At the DFT-LDA level, orthorhombic Hf$_{3}$Ir$_{4}$Si$_{4}$ (space group Immm, no. 71) shows a density ρ of 14.17 g/cc, a formation energy with respect to competing phases of 68 meV atom⁻¹ and a DOS(E$_{F}$) of 0.44 per eV per atom.

At the DFT (r2SCAN) level, the (210) cubic ScRu$_{2}$Al surface (space group Fm-3m, no. 225) shows a γ$_{surf}$ of 2.08 J m⁻².

According to DFT (r2SCAN), scheelite-type BiAsO$_{4}$ has a net magnetic moment μ of 0.00 μB/atom.

According to DFT (r2SCAN), trigonal SrHf$_{2}$N$_{3}$ (space group P-3m1, no. 164) has a volume per atom of 13.3 Å³ per atom.

According to DFT (r2SCAN), trigonal Cu$_{8}$Al (space group P-31m, no. 162) has a K$_{0}$ of 155 GPa.

According to HSE06, as a correction to r2SCAN+rVV10, the (010) surface of NbVO2F6 (space group Cm) has an IP (HSE06) of 10.97 eV and a depth of the HSE06 conduction band edge below the vacuum level at the most stable surface of 6.60 eV.

At the DFT (r2SCAN) level, orthorhombic K$_{24}$Ir$_{8}$O$_{33}$ (space group Fmm2, no. 42) shows a first-step weight loss due to O$_{2}$ release of 0.5 %.

At the DFT (r2SCAN) level, tetragonal NbGeSb (space group P4/nmm, no. 129) shows a K$_{0}$ of 132 GPa.

According to r2SCAN+rVV10, Cd3Zn6Al2S11 (space group P31m) has a density ρ of 4.09 g/cc, a formation energy with respect to competing phases of 10 meV atom⁻¹ and an atomization energy per atom of 3.48 eV/atom.

According to DD-r2SCANH with spin-orbit coupling, tetragonal HgCdS$_{2}$ (space group I-42d, no. 122) has a calculated bandgap energy of 1.40 eV.

According to r2SCAN+rVV10, cubic Mg$_{4}$Pd$_{5}$Sb$_{4}$ (space group P-43m, no. 215) has a density ρ of 7.33 g/cc, a formation energy with respect to competing phases of 13 meV atom⁻¹, an atomization energy per atom of 3.76 eV/atom and a DOS(E$_{F}$) of 0.36 per eV per atom.

According to HSE06+D3, WBS3 (space group R3m) has a calculated bandgap energy of 1.67 eV.

At the r2SCAN+U level, rhombohedral Na$_{3}$Mo$_{4}$O$_{12}$ (space group R-3, no. 148) (remark: the magnetic order is undecided) shows a net magnetic moment μ of 0.16 μB/atom.

According to DFT (r2SCAN), tetragonal Ba$_{3}$In$_{2}$O$_{6}$ (space group I4/mmm, no. 139) has a formation energy of -2.41 eV/atom.

According to DFT (r2SCAN), orthorhombic NiCrO$_{4}$ (space group Cmcm, no. 63) has a maximum on-site magnetic moment of 1.57 μB, a magnetic polarization J of 0.00 T and an energy advantage of parallel spin alignment over the best alternative arrangement of -15 meV per magnetic atom.

According to the study of doping limits (r2SCAN+rVV10, against HSE06's band edges), orthorhombic Rb$_{2}$CuNbTe$_{4}$ (space group Fddd, no. 70) has a p-type Fermi level limit above E$_{v}$ of -0.45 eV and an n-type dopability limit below the conduction-band minimum (CBM) of -0.20 eV.

According to DFT (r2SCAN), monoclinic Sc$_{3}$Ti$_{5}$SbO$_{16}$ (space group C2/m, no. 12) has a volume per atom of 12.6 Å³ per atom.

According to DFT (r2SCAN), low-temperature LiGaSi$_{2}$O$_{6}$ clinopyroxene has a density ρ of 3.77 g/cc, a formation energy with respect to competing phases of 12 meV atom⁻¹ and an atomization energy per atom of 5.79 eV/atom.

According to DFT (r2SCAN), the (102) tetragonal AcCu$_{2}$Si$_{2}$ surface (space group I4/mmm, no. 139) has a γ$_{surf}$ of 1.23 J m⁻².

According to DFT (r2SCAN), the (010) monoclinic In$_{7}$Ga$_{16}$SbN$_{24}$ surface (space group Pm, no. 6) has a γ$_{surf}$ of 1.27 J m⁻².

At the r2SCAN+U level, Sr2NiO4 (space group I4/mmm) shows a formation energy of -2.17 eV/atom.

According to hybrid DFT (HSE06), tetragonal Li$_{3}$Ba$_{5}$Ag$_{2}$Te$_{5}$F$_{5}$ (space group P-4m2, no. 115) has a calculated bandgap energy of 2.93 eV.

According to r2SCAN+U, MgNiSb2O7 (space group P-1) has a net magnetic moment μ of 0.00 μB/atom.

According to r2SCAN+rVV10, tetragonal Sr$_{2}$MgO$_{2}$Cl$_{2}$ (space group I4/mmm, no. 139) has a volume per atom of 17.7 Å³ per atom.